Task: estimate the PBEsol result for Cs2PtF5 in P4/mmm, No. 123 (keeping the Fr2PtF5 lattice).
Answer: refractive index at 193 nm 2.503 and 193 nm extinction coefficient 0.437

Q: What does PBEsol give for PbZnSnS3 in P3m1?
A: The V/N is 21.7 Å3/atom.

Task: estimate the r2SCAN result for SrMnGa3 in Pm-3m.
Answer: ΔE_f -0.36 eV per atom

Q: What does RS-DDH give for C6H18Cl4P2Si in P21/c, No. 14?
A: The calculated VBM–CBM gap is 7.17 eV.

Task: estimate the r2SCAN result for Sr2RuPt3Si4 in P-4m2, No. 115.
Answer: DOS within ~0.2 eV of E_F 0.364 states/eV per atom, G_Hill 62.76 GPa, Young's modulus (Voigt–Reuss–Hill average) 161.5 GPa, single-crystal elastic constant C11 213.8 GPa, single-crystal elastic constant C12 98.43 GPa and single-crystal elastic constant C13 88.60 GPa

Q: What does PBEsol give for L12 TiPt3 in Pm-3m, No. 221 (uniaxial ε_[110] = -3%, ε_⊥ = 0)?
A: The strain energy is 21.50 meV/atom and the axial stress under uniaxial loading (tensile positive) is -15.92 GPa.

Q: What does PBEsol0 give for C2N2S in Cmce, No. 64?
A: The calculated VBM–CBM gap is 5.86 eV.

Q: What does HSE06 give for BaSr2Lu2O6 in I4/mmm, No. 139?
A: The ΔE_f is -3.04 eV per atom.

Q: What does r2SCAN give for HfAuSi2 in P4/nmm?
A: The ΔE_f is -0.31 eV per atom.

Q: What does PBEsol+SOC give for TaFeNi2 in P4/mmm, No. 123?
A: The magnetization M is 0.20 μB/atom.

Q: What does GLLB-SC give for Rb2CaSe2O8 in R-3m, No. 166 (under biaxial strain of -2.25% in the (0001) plane)?
A: The effective mass of electrons is 0.61 m₀.

Q: What does PBEsol give for CdCu3S3Se in Pmm2?
A: The V/N is 19.4 Å3/atom.

Task: estimate the PBEsol result for Ag3P11 in Cm, No. 8 (under biaxial strain of -1% in the (100) plane).
Answer: optical transition energy (median) 3.510 eV, strain energy 1.599 meV/atom and average in-plane stress (tensile positive) -1.234 GPa

Q: What does TPSS give for Si3Ge5O16 in P1, No. 1 (at a pressure of 6 GPa)?
A: The V/N is 12.1 Å3/atom.

Task: estimate the LDA result for LaLuAl2O6 in P-3m1.
Answer: calculated VBM–CBM gap 3.25 eV

Task: estimate the r2SCAN result for Hf2TiSiO8 in P2/m.
Answer: V/N 10.8 Å3/atom

Task: estimate the RS-DDH result for C28H22O2S4 in P21/c, No. 14 (at a pressure of 1 GPa).
Answer: calculated VBM–CBM gap 1.90 eV

Task: estimate the HSE06@PBE result for Al6AsP5 in Cm (-2% uniaxial strain along [001]).
Answer: calculated VBM–CBM gap 2.04 eV

Task: estimate the MACE-MPA-0+D3(BJ) (machine-learned potential) result for Ti3Al in P63/mmc (+0.5% biaxial strain in the (11-20) plane).
Answer: strain energy 0.485 meV/atom and average in-plane stress (tensile positive) 0.984 GPa

Task: estimate the HISS result for Cd8SeTe7 in Pmm2, No. 25.
Answer: V/N 33.9 Å3/atom

Q: What does PBEsol give for Cr6SnSi in P3, No. 143?
A: The V/N is 12.2 Å3/atom.

Q: What does r2SCAN give for WAlO4 in C2/m, No. 12 (+3% (100) biaxial strain, out-of-plane dimension fixed) (remark: doubtful)?
A: The effective mass of electrons is 2.44 m₀.

Q: What does AM05 give for Co2Pd3Fe in Pmm2, No. 25 (uniaxial strain ∥ [001]: -1%)?
A: The magnetization M is 1.24 μB/atom.

Task: estimate the r2SCAN+rVV10 result for TaPtS3Se in P3m1.
Answer: bulk modulus B 46 GPa